First-principles data

the gas-phase ligand exchange PtF6 + AlH3 → PtHF5 + AlH2F was studied in r2SCAN-D4//ωB97X-D3(BJ) (remark: not checked against measurements; a species has a lower, rearranged form; strong spin-orbit coupling is left out), where its reaction enthalpy ΔHr (298 K) equals -262.9 kJ/mol.

the gas-phase abstraction reaction of MoO2I2 with SiH3 to give MoO2I and SiH3I was studied in CCSD(T)//ωB97X-D3(BJ) (remark: the same calculation in ωB97M-V missed its lab check on transition metals' reaction enthalpies), where its reaction enthalpy ΔHr (298 K) equals -23.9 kJ/mol.

the gas-phase ligand exchange SnCl2 + Si2H6 → SnHCl + SiH3SiH2Cl was studied in ωB97M-V//ωB97X-D3(BJ) (remark: not checked against measurements), where its reaction enthalpy ΔHr (298 K) equals 60.8 kJ/mol, its reaction Gibbs free energy (T = 100 °C, p = 1 bar) equals 54.8 kJ/mol, its reaction Gibbs free energy (T = 200 °C, p = 1 bar) equals 53.2 kJ/mol, its reaction Gibbs free energy (T = 300 °C, p = 1 bar) equals 51.7 kJ/mol and its reaction Gibbs free energy (T = 400 °C, p = 1 bar) equals 50.2 kJ/mol.

the gas-phase reaction Ti(N(CH3)2)3Cp → Ti(N(CH3)2)2Cp + N(CH3)2 was studied in r2SCAN+rVV10//PBE0-D3(BJ) (remark: not checked against measurements), where its heat of reaction, ΔH, at 298 K equals 272.4 kJ/mol.

Within r2SCAN-D4//PBE0-D3(BJ), the gas-phase reaction Ti(OiPr)4 + SiH4 → TiH(OiPr)3 + SiH3(OiPr) (remark: not checked against measurements) is found to have a ΔrH(298 K) of 78.0 kJ/mol.

the gas-phase reaction Ir(EtCp)(chd) → Ir(EtCp) + chd (chd: 1,3-cyclohexadiene) was studied in CCSD(T)//PBE0-D3(BJ) (remark: not checked against measurements), where its heat of reaction, ΔH, at 298 K equals 469.4 kJ/mol.

Within ωB97M(2)//PBE0-D3(BJ), the gas-phase reaction BH2(NMe2) → BH + HNMe2 (remark: not checked against measurements) is found to have a ΔrH(298 K) of 518.0 kJ/mol.

the gas-phase reaction TiCp(NMe2)3 + H2 → TiCpH(NMe2)2 + HNMe2 was studied in PBE0-D3(BJ) (remark: not checked against measurements), where its ΔrH(298 K) equals 62.7 kJ/mol and its reaction entropy at 298 K and 1 bar equals 54 J/(mol K).